AgGaTeSe(101) (space group I2$_{1}$2$_{1}$2$_{1}$, no. 24), Ag-terminated, with Se beneath, from the bulk band edges; HSE06 hybrid DFT; ionization potential (IP) 5.60 eV
Ba$_{3}$SrZn$_{2}$W$_{2}$O$_{12}$ (space group R3m, no. 160), O-site vacancy, 9b lattice site, (x, y, z) = (0.17, 0.83, 0.08), growth limit where this defect forms most easily; r2SCAN with HSE06 band edges (remark: further charges may be stable); E$_{f}$(q = +2, E$_{F}$ = E$_{VBM}$) -4.87 eV; E$_{f}$(q = +1, E$_{F}$ = E$_{VBM}$) -1.22 eV; E$_{f}$(q = 0, E$_{F}$ = E$_{VBM}$) 2.34 eV
Zr$_{6}$CO(10$\bar{1}$0) (space group P$\bar{3}$1c, no. 163), terminated by a half layer of Zr$_{4}$O$_{2}$, with Zr$_{4}$C beneath; r2SCAN meta-GGA; surface formation energy 1.87 J/m^2
wurtzite BP(10$\bar{1}$0) (space group P6$_{3}$mc, no. 186), BP-terminated, with BP beneath; r2SCAN meta-GGA; shift of the outer B atoms toward the vacuum, relative to the slab midplane -0.33 Å; shift of the outer P atoms toward the vacuum, relative to the slab midplane 0.01 Å
C49 TiSi$_{2}$, dilute Y dopant; r2SCAN meta-GGA (remark: it replaces Ti); solution energy at the solubility limit 1.56 eV; change in volume on solute incorporation 14.4 Å³ per solute atom
CaNb3O8 (space group Cm), (010) surface, ending in CaNb3O8 over CaNb3O8; r2SCAN meta-GGA; directionally averaged tensile surface stress 1.9 N/m
Ti$_{2}$SnO$_{6}$ (space group P$\bar{3}$1m, no. 162), Sb-on-Sn substitution; r2SCAN with HSE06 band edges; (1+/1−) level relative to the valence band maximum 3.03 eV; (1+/1−) level's depth below the conduction band minimum 0.44 eV
3R-AgNiO$_{2}$(0001), Ag-terminated, with O beneath; r2SCAN meta-GGA; work function 5.01 eV